Computed values

hybrid DFT (HSE06) predicts that tetragonal Sm2BeGa2O7 in #113 (remark: 4f levels left out) has a calculated energy band gap of 5.25 eV.